Computed values

CrAl in P4/nmm was studied in DFT-r2SCAN, where its bulk modulus K equals 172 GPa.

Within EAM (force field), TaWCo6 in Pmm2 is found to have a volume per atom of 12 Å³ per atom.

La4Pt3Zn in Pmm2 was studied in PET-OMat-S (machine-learned potential), where its bulk modulus K equals 69 GPa.

Within MACE-MPA-0 (machine-learned potential), Fe2CoCuB4 in Imm2 (uniaxially strained by -1.6% along [100]) is found to have a volume per atom of 8 Å³ per atom.